Calculated properties

amorphous SiO2 with 4.1 OH per nm², reaction O-H* + Ru(tmm)(CO)3 → O-Ru(CO)3(tmm·H)* (Ru(tmm)(CO)3 = tricarbonyl(trimethylenemethane)ruthenium) at a full inhibitor layer of 1,3-dimethylimidazol-2-ylidene (bound by IMe + H* → C5H9N2*; 0.7 per nm²), 1.45 nm² cell, gas at 10 Pa by transition-state theory on r2SCAN+rVV10 (remark: not checked against measurements; one patch of a glass that a learned potential made; the product can fall back, so it assumes a further step that takes 1 s; the slab has a lower form; with estimated vibrations) → log10 of the net turnover frequency in s⁻¹ at 150 °C, neglecting competing reactions -9.2, log10 of the net turnover frequency in s⁻¹ at 250 °C, neglecting competing reactions -10.2, log10 of the net turnover frequency in s⁻¹ at 350 °C, neglecting competing reactions -10.8
amorphous HfO2 surface with an OH density of 6.7 nm⁻², reaction O-H* + Hf(MeCp)2Me(OMe) → O-Hf(MeCp)2Me* + MeOH (Hf(MeCp)2Me(OMe) = methoxo(methyl)bis(methylcyclopentadienyl)hafnium) at a full inhibitor layer of butylphosphonic acid (bound by BuPO3H2 + OH* → PC4H10O3* + H2O; 3.3 per nm²), less one molecule per cell,, 10 Pa gas pressure, 1.19 nm² cell by transition-state theory on rev-vdW-DF2//r2SCAN+rVV10 (remark: not checked against measurements; a product has no bond to the surface, and might desorb; from a constrained structure, not a true saddle; one patch of a glass that a learned potential made; with estimated vibrations) → log10 of the net turnover frequency in s⁻¹ at 150 °C, neglecting competing reactions -4.2, log10 of the net turnover frequency in s⁻¹ at 250 °C, neglecting competing reactions -4.1, log10 of the net turnover frequency in s⁻¹ at 350 °C, neglecting competing reactions -4.1
amorphous Si3N4 with 4.3 NH2 and 4.3 NH per nm², reaction N-H* + MoO2Cl2 → N-MoO2Cl* + HCl at a full inhibitor layer of pinacolborane (bound by HBpin + H* → BC6H12O2* + H2; 1.7 per nm²), less one molecule per cell,, 1.16 nm² cell, gas at 10 Pa by transition-state theory on rev-vdW-DF2//r2SCAN+rVV10 (remark: not checked against measurements; its edge-sharing tetrahedra may be unusually reactive; one patch of a glass that a learned potential made; the slab has a lower form; with estimated vibrations) → log10 of the net turnover frequency in s⁻¹ at 250 °C, neglecting competing reactions 0.9, log10 of the net turnover frequency in s⁻¹ at 400 °C, neglecting competing reactions 0.7, log10 of the net turnover frequency in s⁻¹ at 550 °C, neglecting competing reactions 0.5
clean (0001) facet of Ru, reaction [C4H10O3P]H* + Ru(EtCp)(dmpd) → [C4H10O3P]Ru(EtCp)* + Hdmpd (Ru(EtCp)(dmpd) = (2,4-dimethylpentadienyl)(ethylcyclopentadienyl)ruthenium) at a full inhibitor layer of butylphosphonic acid (bound by BuPO3H2 → PC4H10O3* + ½ H2; 5.7 per nm²), less one molecule per cell,, 10 Pa gas pressure, 1.57 nm² cell by transition-state theory on r2SCAN+rVV10 (remark: not checked against measurements; from a constrained structure, not a true saddle; the final products' energy is unknown; the reference layer relaxed to a lower form; with estimated vibrations) → log10 of the net turnover frequency in s⁻¹ at 150 °C, neglecting competing reactions -45.6, log10 of the net turnover frequency in s⁻¹ at 250 °C, neglecting competing reactions -37.1, log10 of the net turnover frequency in s⁻¹ at 350 °C, neglecting competing reactions -31.3